Simulation summary

Q: What does DFT-r2SCAN give for monoclinic (P21/c) Hf0.5Zr0.5O2 with Mg on 3.12% of the cation sites and compensating vacancies on 1.56% of the O sites (clamped to the polar phase's (001) plane at -2% biaxial strain, in its own lowest orientation, one quasi-random Zr16Hf15MgO63 cell) (remark: not checked against measurements)?
A: The smallest of the three pseudocubic lattice parameters is 4.948 Å, the pseudocubic lattice parameter b_pc, with a_pc ≤ b_pc ≤ c_pc is 5.153 Å and the largest of the three pseudocubic cell lengths is 5.382 Å.

Task: estimate the harmonic transition-state theory on r2SCAN+rVV10//rev-vdW-DF2 result for the reaction cyclo[C(C(CH)(CH3))CHCHC(CH3)CHCH]* + O* → cyclo[C(C(CH)(CH3))CHCHC(CH2)CHCH]* + OH* on Ru(10-11) (remark: the same calculation in rev-vdW-DF2 missed its lab check on barriers).
Answer: log10 of the forward rate constant in s⁻¹ at 200 °C, per site at unit coverages 3.0, log10 of the forward rate constant in s⁻¹ at 300 °C, per site at unit coverages 4.7, log10 of the forward rate constant in s⁻¹ at 400 °C, per site at unit coverages 5.9 and log10 of the reverse rate constant in s⁻¹ at 300 °C, per site at unit coverages 3.5

Q: What does HISS give for near-interfacial V_O defect with one N atom added, a-HfO₂ on a-InGa₃Zn₂O₈ (depth in a-InGa₃Zn₂O₈ = 2.5 Å, relative to interface 1) (remark: one site in one model; a metastable level in HSE06; the glass itself may hold the carrier; includes a wider rearrangement of the stack; the same calculation in HSE06 missed its lab check)?
A: The ε(+3/+2) − E_VBM, a-InGa₃Zn₂O₈ is 2.91 eV.

Task: estimate the PBEsol + Landauer transport result for L12 Al₃Sc Σ5 (310)[001] STGB containing P substituted for Al (0.95 solutes per nm² of boundary) (remark: the same calculation in r2SCAN missed its lab check on pure metals' clean boundaries; may not be converged).
Answer: solute-induced increase in specific grain boundary resistance 0.23 fΩ m², specific resistance 1.99 fΩ m², electron reflection coefficient R (mean) 53.6 % and specific Landauer conductance (per unit area) 0.2696 ×10¹⁵ S/m²

Task: estimate the transition-state theory on optB88-vdW//r2SCAN+rVV10 result for the reaction N-H* + HfCp2Me2 → N-Hf(C5H5)2Me* + CH4 (HfCp2Me2 = bis(cyclopentadienyl)dimethylhafnium) at a full inhibitor layer of acetic acid (bound by AcOH + NH2* → C2H3O2* + NH3; 4.3 per nm²), less one molecule per cell, on amorphous Si₃N₄ with 4.3×10¹⁴ cm⁻² NH₂ and 4.3×10¹⁴ cm⁻² NH (1.16 nm² supercell, gas pressure 10 Pa) (remark: not checked against measurements; its edge-sharing tetrahedra may be unusually reactive; one patch of a glass that a learned potential made; the slab has a lower form; with estimated vibrations).
Answer: common logarithm of the net per-site reaction rate in s⁻¹ at 150 °C, competition from other reactions ignored -10.0, common logarithm of the net per-site reaction rate in s⁻¹ at 250 °C, competition from other reactions ignored -8.7 and common logarithm of the net per-site reaction rate in s⁻¹ at 350 °C, competition from other reactions ignored -7.9

Q: What does r2SCAN+rVV10 give for Zr(NEt2)4 adsorbed on α-cristobalite SiO2(101) with 4.9 single silanols per nm² (0.61 intact molecules per nm²) (remark: this method missed its lab check; at best metastable, as a reacted form is lower in r2SCAN+rVV10)?
A: The E_ads (negative for stable adsorption) is -1.22 eV.

Task: estimate the HISS result for substitutional N at the O site in a-InGaZnO with In:Ga:Zn = 1:3:2 (E_F = E_C, μ = ½E(N₂) and ½E(O₂), site with original d(O–Ga) = 1.84 Å, d(O–Zn) = 1.88 Å, d(O–In) = 2.22 Å) (remark: a learned potential made the glass; not checked against measurements, and a related check on crystals missed; a single hole may be bound too weakly; one site in one model).
Answer: defect formation energy, q = 0 4.60 eV

Q: What does ωB97M-V//ωB97X-D3(BJ) give for the gas-phase dissociation InMe2(SiMe3)⁻ → InMe(SiMe3)⁻ + CH3 (remark: not checked against measurements)?
A: The energy of dissociation at 0 K is 1.83 eV.

Task: estimate the rev-vdW-DF2 on r2SCAN+rVV10 geometries result for the reaction Si-O + HCl → Si-Cl + H-O of one molecule with one Si-O bond in amorphous organosilicate dielectric (SiCOH) averaging 0.33 methyl groups per silicon atom (simulated as Si₃₀C₁₀O₅₅H₃₀) (scission of a representative 1.62 Å bond, with 4 O around the attacked silicon and 2 Si subtending 132° at the leaving oxygen) (remark: the same calculation in r2SCAN+rVV10 missed its lab check on reaction energies; the glass is a bond-switching model).
Answer: energy of reaction from the separated gas molecule and glass, negative when energetically favored 0.61 eV

Task: estimate the transition-state theory on PBE0-D3(BJ) result for the gas-phase reaction Y(NMe2)3 → YH(NMe2)2 + MeN=CH2 (remark: not checked against measurements; the saddle lies below the separated products).
Answer: log10 k∞ (s⁻¹) at 200 °C -2.9, log10 k∞ (s⁻¹) at 300 °C 1.0 and log10 k∞ (s⁻¹) at 400 °C 3.6

Q: What does DFT-r2SCAN give for Zn-substituted GaN (P63mc, Ga-site dopant fraction 1.39%, dopant density 6.1×10²⁰ cm⁻³) (periodic dopants in charge state q = 0, undoped lattice parameters from r2SCAN) (remark: not checked against measurements)?
A: The average relative lattice constant change expected on relaxing the supercell is 0.023 %, the lattice strain parallel to c on releasing the cell constraint is 0.066 %, the strain normal to the c axis if the cell were allowed to relax is 0.002 %, the relative change in lattice parameter per unit dopant concentration is 0.38 Å3 and the computed bandgap variation arising from impurity-induced lattice strain alone is -0.007 eV.

Q: What does transition-state theory on r2SCAN+rVV10 give for the reaction P-O + HF → P-F + H-O of one molecule with one P-O bond in BPSG oxide with atomic ratios B/Si = 3/14 and P/Si = 2/14 (simulation cell Si₂₈B₆P₄O₇₅) (one typical scissile bond of 1.57 Å, first coordination shell of the attacked P: 4 O, of the leaving O: 1 P and 1 Si subtending 134°) (remark: not checked against measurements; the glass is a bond-switching model; other bonds change too; the highest of 2 saddles; the H passes by way of another atom; a higher saddle may lie on the way; no tunnelling or back reaction)?
A: The log10 of the pre-exponential factor in s⁻¹ at 25 °C, including the zero-point contribution is 12.6, the log10 of the first-order rate constant in s⁻¹ at 400 °C for a molecule adjacent to the bond is 1.1, the log10 of the number of reactions per bond per second at 400 °C when equilibrated with the gas at 1 bar is -1.6, the log10 of the pre-exponential factor in s⁻¹ at 400 °C, including the zero-point contribution is 12.4, the log10 of the first-order rate constant in s⁻¹ at 900 °C for a molecule adjacent to the bond is 5.9 and the log10 of the number of reactions per bond per second at 900 °C when equilibrated with the gas at 1 bar is 1.3.

Task: estimate the r2SCAN+rVV10 result for MeOH adsorbed on amorphous Al2O3 with 7.2 F per nm² (0.90 intact molecules per nm²) (remark: one small patch, and a learned potential made the glass; the surface is metastable, as it has a lower form).
Answer: Bader net charge on the adsorbed molecule or its fragments 0.03 e and adsorption-induced vacuum level shift -0.97 eV

Q: What does DFT-r2SCAN give for magnesium-doped wurtzite ZnO (16.7% of cation sites) (zero stress, single Zn₄₀Mg₈O₄₈ SQS, lowest-energy unconstrained switching path found, 48 f.u. reversed) (remark: not checked against measurements)?
A: The polarization reversal barrier is 57.7 meV per formula unit.

Task: estimate the DFT-r2SCAN result for a Ga atom (bonded to 4 O; 3.53 Å from the defect) at interstitial H (charge +1; as a hydroxyl; nearest metals Ga at 2.4 Å, Zn at 2.6 Å, In at 2.6 Å, Ga at 3.1 Å and Ga at 3.5 Å) in amorphous In-Ga-Zn oxide (In:Ga:Zn = 1:1:4) (remark: such values missed their lab check; a learned potential made the glass).
Answer: NQCC C_Q for Ga-71 -15.7 MHz and asymmetry η_Q of the quadrupole coupling tensor 0.56

Task: estimate the HSE06 on r2SCAN geometries result for a Zn atom (bonded to 5 O at 1.98 to 2.17 Å) in amorphous indium zinc oxide with an atomic In:Zn ratio of 2:1 (defect-free, melt-quenched sample 1) (remark: such values missed their lab check; a learned potential made the glass).
Answer: nuclear quadrupole coupling constant C_Q of ⁶⁷Zn 26.0 MHz